| crystal | symmetry | case | theory | result |
|---|---|---|---|---|
| Ge₈SSe₃Te₄ | C2/m | - | PET-MAD-S 1.6 (machine-learned potential) | shear modulus (Hill average) 36.74 GPa; Young's modulus (Hill average) 90.22 GPa |
| NiClI | - | sheet | PBE+U | net magnetic moment 0.67 μB per atom |
| Pb₃S₈Zr | - | atomically thin sheet | HSE06 hybrid DFT | computed smallest direct gap 1.102 eV |
| AgCuSn₂ | Pmma | - | DFT (PBE) | formation energy 0.04 eV per atom |